A15 V3Ge (Pm-3n), Cr substituting for Ge, 1 in 8 by mBEEF → electronic DOS in a window of about ±0.4 eV centered on the Fermi energy 1.110 states/eV per atom
hexagonal Zn2CoLa6 (P-62m, No. 189), Zn-site Cd, on 1 of 6 sublattice sites by r2SCAN → cell parameter a 8.834 Å, cell parameter along the c axis 3.812 Å, average distance from the dopant site to its 11 nearest neighbors 3.482 Å, relative change in mean atomic volume 1.011 %
PtNiO2, (11-20) film, about 7 Å thick (on the ordered crystal's own axes), with Cr for the outermost Ni by PBEsol → total magnetic moment per atom 0.44 Bohr magnetons per atom
orthorhombic SrCO3 (Ama2, No. 40) by TM (remark: doubtful: it includes the strain energy of another functional's geometry) → E_form -2.27 eV atom⁻¹; vs experimental value: SrCO3 (strontianite, Pnma): formation enthalpy -1218.7 kJ/mol (298 K)
ZrSnS4 (Pmc21), sheet, 1 layer by LAK → electron affinity 6.05 eV
tetragonal NiNb2 (I4/mcm, No. 140), (100) facet, 9.2-Å-thick slab by r2SCAN → mean nearest-neighbour distance 2.533 Å, z_max − z_min of the slab's atomic positions 7.612 Å, shortest interatomic distance d_min 2.428 Å
tetragonal AlPd9V2 (P4/mmm, No. 123), vanadium-site W, on 1 of 8 sublattice sites by r2SCAN → cell parameter a 3.863 Å, cell parameter along the c axis 11.71 Å, average distance from the dopant site to its 12 nearest neighbors 2.721 Å, relative change in mean atomic volume 0.383 %
rhombohedral Al7P2AsSb4 (R3m, No. 160), Sb-site Ge (site 1 of 4), on 1 of 16 sublattice sites by r2SCAN (remark: doubtful: the moment doesn't fit the electron count, so bands are partly filled on this k-mesh) → total magnetization of the cell 0.555 μ_B, largest local spin magnetic moment μ_spin 0.059 μ_B
rhombohedral Cu7Au6 (R-3m, No. 166), (10-11) facet, 4.2-Å-thick slab by LDA (remark: doubtful: it includes the strain energy of another functional's geometry) → surface energy 1.88 J m-2
monoclinic ordered GeS1.5Se0.5 (Cm, No. 8), Se-site As, on 1 of 6 sublattice sites by r2SCAN+D3(BJ) → total magnetization of the cell 1 μ_B, largest local spin magnetic moment μ_spin 0.450 μ_B
V4Pd (Fmmm), (100) surface, 9.2 Å film by HSEsol → computed band gap 0.00 eV
Ga2SiS (I-42d), (110) surface, 5.9 Å film by BEEF-vdW → electron affinity 4.93 eV
hexagonal CuNiMo (P-6m2, No. 187), (11-20) facet, 10.2-Å-thick slab by PBEsol → surface energy 2.81 J m-2
Ta2Al (I41/amd), (001) surface, 12.9 Å film by MACE-MPA-0 (machine-learned potential) → surface energy 1.72 J m-2
monoclinic Cu6AgNi (Pm, No. 6), neutral vacant Cu site (next to 4 Ag, 6 Cu and 2 Ni), 32-atom supercell, referenced to the pure elements by PET-OMat-S (machine-learned potential) → E_f 0.74 eV
Sc2Se3, Sc-site Pb in a sheet, on 1 of 14 sublattice sites by HSE06 (remark: doubtful) → electron affinity 6.01 eV
trigonal LiCsTeCl6 (P312, No. 149), (11-20) facet, 6.6-Å-thick slab by PBEsol → computed band gap 1.48 eV
hexagonal InAgTi (P6_3/mmc, No. 194), (11-20) facet, 9.3-Å-thick slab by LDA → electron work function 4.72 eV
orthorhombic ordered GeS0.5Te0.5 (Pmc2_1, No. 26), 2D sheet, N = 2 layers by r2SCAN+rVV10 → computed lowest direct bandgap 1.024 eV
monoclinic ZnCd2MgTe4 (Cm, No. 8) by HSE06 (remark: doubtful: it includes the strain energy of another functional's geometry) → E_form -0.69 eV atom⁻¹
orthorhombic BaGe2 (Cmmm, No. 65) by LDA → computed band gap 0.00 eV; vs experimental value: BaGe2 (orthorhombic, Pnma): band gap 1.0 eV
tetragonal ZnCd4S4Te (I-4m2, No. 119), (100) facet, 8.3-Å-thick slab by r2SCAN → computed lowest direct bandgap 1.359 eV
CdTiTeO6 (P312), neutral O interstitial, 27-atom cell, from the pure elements by r2SCAN+rVV10 → E_f 1.82 eV
orthorhombic TaLa2N3O (Immm, No. 71), (100) facet, 7.9-Å-thick slab by HISS → ionisation energy 3.69 eV
tetragonal LuSi2NbO8 (I-4, No. 82) by DSH → computed largest eigenvalue gap in the neighborhood of the Fermi level 5.350 eV, computed electronic gap between occupied and empty levels 5.350 eV
YScCSe (R3m), (11-20) surface, 8.9 Å film by LDA (remark: doubtful: it includes the strain energy of another functional's geometry) → surface energy 1.52 J m-2
rhombohedral HgCd7S7Se (R3m, No. 160), neutral Se on the S site (site 6 of 7), 48-atom supercell, referenced to the pure elements by LDA (remark: doubtful: it includes the strain energy of another functional's geometry) → E_f 0.21 eV
Pd4SrSi4, (100)-oriented slab, with a thickness of about 8 Å, orientation given in the ordered crystal's own axes by SG4 → electronic DOS in a window of about ±0.2 eV centered on the Fermi energy 0.289 states/eV per atom
layered perovskite Sr2RuO4 (I4/mmm), Sc substituting for Sr, 1 in 10 by vdW-DF3-opt1 → electronic DOS in a window of about ±0.4 eV centered on the Fermi energy 0.487 states/eV per atom
BaHCl (P4/nmm) by r2SCAN → C44 19.89 GPa, Poisson's ratio from the Hill-averaged bulk and shear moduli 0.273, vL (polycrystal) 3.864 km/s, S-wave velocity of the polycrystalline material 2.159 km/s, Debye temperature derived from elastic moduli 250.4 K
tetragonal Ir4Y2Ge3Si (P-4m2, No. 115) by HSE06 → electronic DOS in a window of about ±0.4 eV centered on the Fermi energy 0.382 states/eV per atom
trigonal SiC (P3m1, No. 156), Si-site Ru (site 5 of 5), on 1 of 20 sublattice sites by r2SCAN → cell parameter a 3.090 Å, cell parameter along the c axis 12.66 Å, average distance from the dopant site to its 4 nearest neighbors 1.984 Å, relative change in mean atomic volume 1.358 %